r²SCAN predicts that ZrNb4Ru5 in P4/mmm has a wavelength (dip in reflectance) of 690 nm and a reflectance (dip in reflectance) of 49 %.